Calculated properties

[rev-vdW-DF2//r2SCAN+rVV10] amorphous WO3 with 4.1 OH per nm² (a model of tungsten's native oxide), carrying the product of Mo(C6H6)2 → Mo(C6H6)* + C6H6, reaction Mo(C6H6)* + H2 → MoH(C6H6)* + H* (with that H on an atom that held the fragment), 1.46 nm² cell (remark: not checked against measurements; one patch of a glass that a learned potential made; the precursor's own reaction is doubtful): reaction energy (from the separated reactants to the adsorbed products) = 0.24 eV
[transition-state theory on rev-vdW-DF2//r2SCAN+rVV10] amorphous SiO2 with 4.1 OH per nm², carrying the product of O-H* + CoCp(CO)2 → O-Co(CO)2* + CpH, reaction Co(CO)2* + H2 → CoH(CO)2* + H* (with that H on an atom that held the fragment), 1.45 nm² cell, gas at 10 Pa (remark: not checked against measurements; a higher saddle may lie on the way; a lower path may exist; one patch of a glass that a learned potential made; other bonds change too; the precursor's own reaction is doubtful; the slab has a lower form; with estimated vibrations): log10 of the rate constant of the reaction from the adsorbed state in s⁻¹ (250 °C) = 4.2
[optB88-vdW//r2SCAN+rVV10] (2×1)-reconstructed Si0.5Ge0.5(100) with each dimer atom capped by one H, reaction Si-H* + MoF6 → Si-F* + MoHF5, 1.22 nm² cell (remark: r2SCAN+rVV10 missed its lab check on barriers; one random arrangement of the alloy; the path was followed in a higher electronic state): transition-state energy (relative to the separated reactants) = 0.19 eV
[rev-vdW-DF2//r2SCAN+rVV10] rutile SnO2(110) terminated by 4.7 terminal and 4.7 bridging OH groups per nm², tricarbonyl(2,3-dimethylbutadiene)ruthenium adsorbed, 1.29 nm² cell (remark: not checked against measurements; sensitive to the slab's thickness): molecular adsorption energy (negative if bound) = -0.53 eV
[rev-vdW-DF2//r2SCAN+rVV10] (0001)-oriented wurtzite ZnO with a hydroxyl-terminated surface carrying 5.6 bridged OH groups/nm², MoF6 adsorbed, 1.08 nm² cell (remark: not checked against measurements; includes a rearrangement of the surface; the polar slab has an unscreened field): molecular adsorption energy (negative if bound) = -2.82 eV
[transition-state theory on rev-vdW-DF2//r2SCAN+rVV10] bare Mo(110), reaction MoF6 → MoF4* + F* + F* at a full inhibitor layer of pyridine (bound by pyridine → C5H4N* + ½ H2; 4.6 per nm²), less one molecule per cell,, 1.54 nm² cell, gas at 10 Pa (remark: not checked against measurements; an unconfirmed saddle; the inhibitors move aside, over an unknown barrier; with estimated vibrations): log10 of the reverse rate constant in s⁻¹ (400 °C) = 7.8, log10 of the forward rate per site in s⁻¹, ignoring the reverse reaction (400 °C) = 4.1
[r2SCAN+rVV10] pristine TiN(100), bis(acetylacetonato)dicarbonylruthenium adsorbed on a full inhibitor layer of bis(dimethylamino)dimethylsilane (bound by SiMe2(NMe2)2 → SiC4H12N* + C2H6N*; 1.1 per nm²), less one molecule per cell,, 1.78 nm² cell: shortest distance from the molecule's O to the surface's Ti = 1.87 Å, height of the precursor's Ru above the undisturbed layer's top heavy atom = -0.2 Å, net Bader charge of the adsorbed molecule = -2.30 e
[rev-vdW-DF2//r2SCAN+rVV10] clean Pt(111) surface, reaction C6H15O3Si* + H2 → Si(nPr)(OMe)3 + H* at a full inhibitor layer of trimethoxy(propyl)silane (bound by Si(nPr)(OMe)3 → SiC6H15O3* + ½ H2; 1.8 per nm²), 1.67 nm² cell (remark: r2SCAN+rVV10 missed its lab check on layers' densities and losses): reaction energy (from the separated reactants to the adsorbed products) = -0.76 eV, reaction energy (from the separated reactants to the separated products) = 0.29 eV, desorption energy of the gaseous product = 1.05 eV
[transition-state theory on rev-vdW-DF2//r2SCAN+rVV10] OH-terminated amorphous Al2O3 (7.2 OH nm⁻²), trimethylindium adsorbed on a full inhibitor layer of (dimethylamino)trimethylsilane (bound by SiMe3(NMe2) + H* → SiC3H9* + C2H7N; 2.7 per nm²), 1.11 nm² cell (remark: not checked against measurements; one patch of a glass that a learned potential made; the slab has a lower form; with estimated vibrations): Arrhenius activation energy of molecular desorption (250 °C) = 0.49 eV, log10 of the rate constant of molecular desorption in s⁻¹ (150 °C) = 10.5, log10 of the rate constant of molecular desorption in s⁻¹ (250 °C) = 11.6, log10 of the rate constant of molecular desorption in s⁻¹ (350 °C) = 12.4
[transition-state theory on rev-vdW-DF2//r2SCAN+rVV10] clean Ru(0001) surface, reaction [C5H14NSi]* + Cu(hfac)2 → hfac* + [C5H14NSi]Cu(hfac)* (Cu(hfac)2 = bis(hexafluoroacetylacetonato)copper) at a full inhibitor layer of (dimethylamino)trimethylsilane (bound by SiMe3(NMe2) → SiC5H14N* + ½ H2; 1.9 per nm²), 1.57 nm² cell, gas at 10 Pa (remark: not checked against measurements; from a constrained structure, not a true saddle; the adsorbed precursor is ionized, so this holds only at about one per cell; with estimated vibrations): log10 of the rate constant of the reaction from the adsorbed state in s⁻¹ (250 °C) = 2.3
[r2SCAN+rVV10] bare Co(0001), dicarbonyl(cyclopentadienyl)cobalt adsorbed on a full inhibitor layer of (dimethylamino)trimethylsilane (bound by SiMe3(NMe2) → SiC5H14N* + ½ H2; 2.0 per nm²), less one molecule per cell,, 1.47 nm² cell: shortest distance from the molecule's C to the surface's Co = 1.98 Å, height of the precursor's Co above the undisturbed layer's top heavy atom = -3.0 Å, net Bader charge of the adsorbed molecule = -1.30 e
[transition-state theory on r2SCAN+rVV10] clean W(110) surface, reaction C6H6N* + H2 → aniline + H* at a full inhibitor layer of aniline (bound by aniline → C6H6N* + ½ H2; 2.7 per nm²), 1.48 nm² cell, gas at 10 Pa (remark: this method missed its lab check on layers' densities and losses): Arrhenius activation energy of the reaction from the adsorbed state (250 °C) = 0.76 eV, log10 of the prefactor of the reaction from the adsorbed state in s⁻¹ (250 °C) = 10.9, log10 of the rate constant of the reaction from the adsorbed state in s⁻¹ (250 °C) = 3.5, log10 of the reverse rate constant in s⁻¹ (250 °C) = 3.8, Arrhenius activation energy of desorption of the gaseous product (250 °C) = 2.52 eV, log10 of the prefactor of desorption of the gaseous product in s⁻¹ (250 °C) = 19.4